crystal; symmetry; system; theory; remark; result
CaCu2; Fd-3m; -; r2SCAN; -; "width of the spectral range with hyperbolic behavior 0.00 eV; metric chroma (C*) 13; color coordinate L* 84; a* 2; CIELAB b* 13; plasma energy (minimum over polarisation directions) 4.43 eV"
LuN2W; P-1; (0 2 -1) face; r2SCAN+rVV10; perhaps lowered by a distortion; specific surface energy 1.67 J/m^2
BiBrO2Sn; I4mm; -; HSE06+D3; -; "calculated Eg^dir 2.34 eV; calculated band-gap energy (incl. SOC) 1.75 eV; mass density 7.75 g/cm^3"
LiTa3O8; C2/c; -; r2SCANh; -; static dielectric constant ε0 26.2
In2MgY3; Cmmm; -; r2SCAN; -; CIELAB a* − b* -1.5
HfO4Sn; Cmmm; -; r2SCAN, of the electrons alone, at long wavelengths; -; "Δn 0.131; index of refraction (n) 2.044"
CHgY3; Imma; -; PBEsol; -; "intrinsic (phonon-limited) resistivity along the easy transport direction at 300 K 101.27 uOhm cm; ratio of the largest to the smallest principal resistivity 1.79; Ziman resistivity ρe-ph at T = 77 K 24.31 uOhm cm; phonon-limited (1/ρ)(dρ/dT) at T = 300 K 0.362 % per K; Drude relaxation time at 300 K 6.9 fs; PBEsol plasma energy 2.36 eV"
CuInS5Zn3; P1; -; r2SCAN; -; r2SCAN electronic dielectric constant 6.22
Cs2ErO3Rb; C2/m; -; r2SCAN+rVV10; 4f moments left out; net spin moment 0.00 Bohr magnetons per atom
Fe3Li4MnO8; C2/m; -; r2SCAN+U; -; "mass density 4.29 g/cm^3; energy above the convex hull of competing phases 33 meV per atom"
Zr3O3N2; Cmcm; (100) surface; r2SCAN+rVV10; -; specific surface energy 1.41 J/m^2
Sr4V4O11; C2/m; -; r2SCAN, with HSE06's ε∞; -; wavenumber of the highest vibrational mode at the Brillouin zone center with TO–LO splitting 989 cm-1
Ho2PbC; P63/mmc; -; r2SCAN; -; "mass density 10.18 g/cm^3; energy above the convex hull of competing phases -21 meV per atom; density of states at the Fermi energy 0.42 per eV per atom"
La2NiO4; Cmce; -; r2SCAN+U, with HSE06's ε∞; -; static dielectric constant ε0 30.5
LaNi3In6; Pmmn; (011) surface, no spin; r2SCAN; -; work function Φ 3.62 eV
AsIn3S2; Immm; -; r2SCAN+rVV10; -; net spin moment 0.00 Bohr magnetons per atom